## Cu occupying a lattice site of Si with additional H near the interface between a film of SiO₂ and its Si(001) substrate, in the silicon, 3.6 Å away from interface 1
HSE results
remark: one site in one model; not checked against measurements
E_bind (E_F at Si VBM, relative to interstitial H at 7.1 Å depth in Si, positive = bound): 1.47 eV
energy required to move the bound H to an interstitial site 7.1 Å into the Si when the Fermi level lies at mid-gap of Si: 1.77 eV
BE vs. interstitial H at depth 7.1 Å in Si (E_F at Si CB edge, positive = bound): 1.59 eV